Computed values

Q: What does r2SCAN, with a core hole give for TlPd2Se3 (P-3m1) (element: Pd)?
A: The average Pd 3d5/2 binding energy (core-hole method) is 336.80 eV and the ΔEB of Pd 3d5/2 (max − min over sites) is 0.48 eV.

Q: What does r2SCAN, with a core hole give for Pd2ThLaSi6 (No. 99) (element: Pd)?
A: The average Pd 3d5/2 binding energy (core-hole method) is 337.86 eV and the ΔEB of Pd 3d5/2 (max − min over sites) is 0.13 eV.

Task: estimate the r2SCAN, with a core hole result for BiPd2Pa2 (No. 127) (element: Pd).
Answer: average Pd 3d5/2 binding energy (core-hole method) 337.47 eV and ΔEB of Pd 3d5/2 (max − min over sites) 0.00 eV